First-principles data

PBEsol predicts that substitutional Li on the Ge site (Li$_{\mathrm{Ge}}$) in orthorhombic GeCu$_{2}$O$_{4}$ (Fddd, no. 70) (1 out of 4) (remark: not the ground state; doubtful) has a density of states within about 0.4 eV of the Fermi level of 0.519 states/eV per atom and a net spin moment of the cell of 4.089 μB.

HISS gives substitutional Cd on the In site (Cd$_{\mathrm{In}}$) in Bi2Te3-type diindium tritelluride (1 out of 14) a density of states within about 0.4 eV of the Fermi level of 0.221 states/eV per atom.

HLE17 predicts that hP12-tungsten diboride (P6$_{3}$/mmc, no. 194) has a density of states within about 0.4 eV of the Fermi level of 0.273 states/eV per atom.

HSE06 predicts that monoclinic GaAl$_{23}$Hf$_{9}$Sc$_{3}$ (Cm, no. 8) has a density of states within about 0.4 eV of the Fermi level of 0.275 states/eV per atom.

N12 predicts that tetragonal Au$_{3}$Ti$_{2}$ (I4/mmm, no. 139) has a density of states within about 0.4 eV of the Fermi level of 1.157 states/eV per atom and a largest spin moment on one atom of 0.000 μB.

OFR2 gives a neutral S vacancy in PtRh2S4 (I41/amd) (28-atom cell) a density of states within about 0.4 eV of the Fermi level of 0.562 states/eV per atom.

PBEsol+SOC gives substitutional Ag on the Ti site (Ag$_{\mathrm{Ti}}$) in ZrGa2-type Al$_{2}$Ti (12.5% Ag substitution) a density of states within about 0.4 eV of the Fermi level of 0.483 states/eV per atom.

r2SCAN+SOC predicts that SrRhAuGa2 (P4/nmm) has a density of states within about 0.4 eV of the Fermi level of 0.381 states/eV per atom.

r2SCAN gives Na substituting for W (14-fold site) in W (Pm-3n) (1 in 32) a density of states within about 0.4 eV of the Fermi level of 0.430 states/eV per atom.

HSE06 predicts that a neutral Mn-on-Pt antisite (Mn$_{\mathrm{Pt}}$) in rhombohedral PtMn$_{3}$Nb$_{2}$ (R$\bar{3}$m, no. 166) (supercell of 24 atoms) has a density of states within about 0.4 eV of the Fermi level of 0.591 states/eV per atom, a spin polarisation near the Fermi level of 6.00 % and a largest spin moment on one atom of 3.439 μB.

PBEsol+SOC predicts that Y2Co2IrRh (C2/m) (remark: not the ground state) has a density of states within about 0.4 eV of the Fermi level of 1.039 states/eV per atom, a largest spin moment on one atom of 0.700 μB and a largest orbital moment on one atom, in size of 0.073 μB.

mBEEF gives a neutral Pd vacancy (12-fold site) in Pd5SnSe (P4/mmm) (28-atom cell) a density of states within about 0.4 eV of the Fermi level of 0.570 states/eV per atom.

LDA gives rhombohedral PtMg$_{2}$Sr (R3m, no. 160) a density of states within about 0.4 eV of the Fermi level of 0.534 states/eV per atom.

optB86b-vdW gives orthorhombic Ga$_{3}$Al$_{3}$Mn$_{2}$ (C222, no. 21) a density of states within about 0.4 eV of the Fermi level of 0.428 states/eV per atom, a spin polarisation near the Fermi level of 32.43 % and a largest spin moment on one atom of 2.120 μB.

r2SCAN+SOC predicts that substitutional Sn on the Zr site (Sn$_{\mathrm{Zr}}$) in hexagonal Zr$_{2}$S (P6$_{3}$/mmc, no. 194) (1 out of 16) has a density of states within about 0.4 eV of the Fermi level of 0.473 states/eV per atom.

GAM predicts that a neutral Pd vacancy (V$_{\mathrm{Pd}}$) in cubic GaCuPdIr (F$\bar{4}$3m, no. 216) (supercell of 32 atoms) has a density of states within about 0.4 eV of the Fermi level of 0.461 states/eV per atom.

r2SCAN predicts that triclinic Sn$_{5}$SiGe$_{6}$ (P1, no. 1) has a density of states within about 0.4 eV of the Fermi level of 0.077 states/eV per atom.

LDA gives tetragonal Al$_{2}$ZnW (I$\bar{4}$m2, no. 119) a density of states within about 0.4 eV of the Fermi level of 0.179 states/eV per atom.

optB86b-vdW predicts that a neutral Ag vacancy (V$_{\mathrm{Ag}}$) in tetragonal Zn$_{2}$Ag$_{2}$Ca (I4/mmm, no. 139) (supercell of 25 atoms) has a density of states within about 0.4 eV of the Fermi level of 0.458 states/eV per atom.

r2SCAN predicts that orthorhombic AlHf$_{3}$N (Cmcm, no. 63) has a density of states within about 0.4 eV of the Fermi level of 0.459 states/eV per atom.

r2SCAN predicts that a neutral Si vacancy (V$_{\mathrm{Si}}$) (next to 2 C) in orthorhombic Si$_{4}$C$_{3}$Ge (Amm2, no. 38) (supercell of 32 atoms) has a density of states within about 0.4 eV of the Fermi level of 0.122 states/eV per atom.

r2SCAN gives a neutral Si-on-Ga antisite in BaCaGa2Si2 (P63/mmc) (36-atom cell) a density of states within about 0.4 eV of the Fermi level of 0.345 states/eV per atom.

r2SCAN predicts that substitutional Ta on the Al site (Ta$_{\mathrm{Al}}$) in tetragonal nickel aluminum oxide (NiAl$_{2}$O$_{4}$) (I4$_{1}$/amd, no. 141) (1 out of 8) has a density of states within about 0.4 eV of the Fermi level of 0.126 states/eV per atom, a spin polarisation near the Fermi level of -99.33 %, a net spin moment of the cell of 6 μB and a largest spin moment on one atom of 1.557 μB.

rev-vdW-DF2 predicts that monoclinic RhCaGe$_{2}$ (C2/m, no. 12) has a density of states within about 0.4 eV of the Fermi level of 0.505 states/eV per atom.